tetragonal MnRh2Ge4 (P4/mmm); r²SCAN; bulk modulus 166 GPa
orthorhombic VGe2 (vanadium digermanide) (Fddd); r²SCAN; bulk modulus 141 GPa
rhombohedral Nb2CoNiSi2 (R-3m); GGA-PBEsol; bulk modulus 180 GPa
monoclinic ordered SrAl1.5Ga0.5Se4 (Pm); MACE-MPA-0 (machine-learned potential); bulk modulus 33 GPa
monoclinic CsHP2MoO9 (P21/c); HSE06; bulk modulus 19 GPa
tetragonal Ag2InBS4 (I-4); PET-OMAD-S (machine-learned potential); bulk modulus 76 GPa
PbTe (P63/mmc); r²SCAN; bulk modulus 42 GPa; vs lab value: PbTe (NaCl-type, Fm-3m): bulk modulus 39.76 GPa (298 K, adiabatic)
rock salt strontia (Fm-3m); rev-vdW-DF2; bulk modulus 88 GPa; vs lab value: bulk modulus 91.2 GPa (adiabatic)
tetragonal YCoFeGe2 (I-4m2); MACE-MPA-0 (machine-learned potential); bulk modulus 126 GPa
tetragonal Hf2Cu2GaSiAs2 (P-4m2); r²SCAN; bulk modulus 131 GPa
rhombohedral VMoF6 (R-3); PET-OMat-S (machine-learned potential); bulk modulus 14 GPa
rhombohedral ScInSe2 (R-3m); GGA-PBEsol; bulk modulus 47 GPa
tetragonal LaPdPtGe2 (I-4m2), at the lattice parameters of CaPdPtGe2; GGA-PBEsol; bulk modulus 140 GPa
orthorhombic ordered MgHf0.5Zr0.5RhGa (Fmm2); PET-MAD-S 1.6 (machine-learned potential); bulk modulus 94 GPa
CaRhO (P42/mmc); SevenNet-l3i5 (machine-learned potential); bulk modulus 67 GPa
tetragonal Ti4RuPd (P4/mmm); MACE-MPA-0 (machine-learned potential); bulk modulus 168 GPa